Simulation summary

Calculations on Na5LiC6 (space group Imm2) with DFT-r2SCAN yield a theoretical density of 1.608 g/cm³, a mean nearest-neighbor separation of 1.896 Å, a unit cell dimension a of 5.322 Å, a b of 12.15 Å, a lattice parameter c of 6.192 Å and a mean Li–neighbor distance (7 nearest neighbors) of 2.596 Å. Calculations on In3Ga3As2PSb3 (space group Pm) with DFT-PBEsol yield a theoretical density of 5.454 g/cm³, a mean nearest-neighbor separation of 2.532 Å, a unit cell dimension a of 7.426 Å, a b of 4.287 Å, a lattice parameter c of 10.52 Å and a β (conventional cell) of 90.02 degrees. With DFT-PBEsol, we obtain for ordered Hf0.5Zr0.5STe0.25Se0.75 (space group P1) a theoretical density of 4.631 g/cm³, a mean nearest-neighbor separation of 2.451 Å, a unit cell dimension a of 6.758 Å, a b of 6.760 Å, a lattice parameter c of 8.377 Å and a mean Se–neighbor distance (2 nearest neighbors) of 2.516 Å. Calculations on ordered AlAs0.25Sb0.75 (space group P-43m) with DFT-PBEsol yield a theoretical density of 4.138 g/cm³, a mean nearest-neighbor separation of 2.563 Å, a unit cell dimension a of 6.036 Å and a mean Al–neighbor distance (4 nearest neighbors) of 2.615 Å. Calculations on ordered Ge1.5Sn1.5N4 (space group P-6) with DFT-PBEsol yield a theoretical density of 5.726 g/cm³, a mean nearest-neighbor separation of 1.898 Å, a unit cell dimension a of 8.414 Å, a lattice parameter c of 3.245 Å and a mean Sn–neighbor distance (4 nearest neighbors) of 2.028 Å. With DFT-r2SCAN, we obtain for LiAg2In2 (space group R-3m) a theoretical density of 7.727 g/cm³, a mean nearest-neighbor separation of 2.820 Å, a unit cell dimension a of 4.796 Å, a lattice parameter c of 14.64 Å, a mean Li–neighbor distance (8 nearest neighbors) of 2.977 Å and a mean Ag–neighbor distance (8 nearest neighbors) of 2.895 Å. With DFT-PBEsol, we obtain for Ni4Fe3Pt (space group I4/mmm) a theoretical density of 10.85 g/cm³, a mean nearest-neighbor separation of 2.525 Å, a unit cell dimension a of 5.050 Å, a lattice parameter c of 7.171 Å, a mean Fe–neighbor distance (12 nearest neighbors) of 2.528 Å and a mean Pt–neighbor distance (12 nearest neighbors) of 2.528 Å. With DFT-PBE, we obtain for YScSi2O7 (space group C2) a theoretical density of 3.662 g/cm³, a mean nearest-neighbor separation of 1.739 Å, a unit cell dimension a of 6.748 Å, a b of 8.768 Å, a lattice parameter c of 4.731 Å and a β (conventional cell) of 101.9 degrees. Calculations on HfWZr4Ti2N8 (space group I4/mmm) with DFT-PBE yield a theoretical density of 8.617 g/cm³, a mean nearest-neighbor separation of 2.237 Å, a unit cell dimension a of 6.340 Å, a lattice parameter c of 8.965 Å, a mean Hf–neighbor distance (6 nearest neighbors) of 2.233 Å and a mean W–neighbor distance (6 nearest neighbors) of 2.250 Å. With rVV10, we obtain for WTi3Se5TeS2 (space group P3m1) a theoretical density of 5.652 g/cm³, a mean nearest-neighbor separation of 2.563 Å, a unit cell dimension a of 3.465 Å, a lattice parameter c of 25.83 Å, a mean Te–neighbor distance (3 nearest neighbors) of 2.834 Å and a mean S–neighbor distance (3 nearest neighbors) of 2.448 Å. With DFT-PBEsol, we obtain for Al4PN3 (space group P-43m) a theoretical density of 2.976 g/cm³, a mean nearest-neighbor separation of 1.992 Å, a unit cell dimension a of 4.656 Å, a mean N–neighbor distance (4 nearest neighbors) of 1.962 Å and a mean P–neighbor distance (4 nearest neighbors) of 2.201 Å. With DFT-PBEsol, we obtain for YScTa2O8 (space group P1) a theoretical density of 7.473 g/cm³, a mean nearest-neighbor separation of 1.966 Å, a unit cell dimension a of 5.095 Å, a b of 5.150 Å, a lattice parameter c of 5.329 Å and a mean Sc–neighbor distance (7 nearest neighbors) of 2.186 Å. With DFT-r2SCAN, we obtain for SrPbNb2O6 (space group Fm-3m) a theoretical density of 7.218 g/cm³, a mean nearest-neighbor separation of 2.192 Å, a unit cell dimension a of 8.096 Å, a mean Pb–neighbor distance (12 nearest neighbors) of 2.862 Å and a mean Sr–neighbor distance (12 nearest neighbors) of 2.862 Å. With DFT-PBEsol, we obtain for HgPb2SnS4 (space group P2/m) a theoretical density of 7.540 g/cm³, a mean nearest-neighbor separation of 2.834 Å, a unit cell dimension a of 7.030 Å, a b of 4.065 Å, a lattice parameter c of 7.070 Å and a β (conventional cell) of 110.0 degrees. With DFT-PBE, we obtain for Ga2Al2P3N (space group Fmm2) a theoretical density of 3.478 g/cm³, a mean nearest-neighbor separation of 2.128 Å, a unit cell dimension a of 7.435 Å, a b of 7.447 Å, a lattice parameter c of 10.36 Å and a mean P–neighbor distance (4 nearest neighbors) of 2.371 Å. With DFT-PBEsol, we obtain for ordered Al0.5Ga1.5NP (space group P3m1) a theoretical density of 4.374 g/cm³, a mean nearest-neighbor separation of 2.049 Å, a unit cell dimension a of 3.501 Å, a lattice parameter c of 11.66 Å, a mean shortest distance from Al to any other atom of 1.890 Å and a mean shortest distance from Ga to any other atom of 2.046 Å.